Computed values

Compound  Case  Theory  Remark  Calculated median Γ-point band gap including tail states [eV]
amorphous phase of InGaZnO4  over 5 realizations of a 105-atom cell  r2SCAN+rVV10  a learned potential made the glass  1.43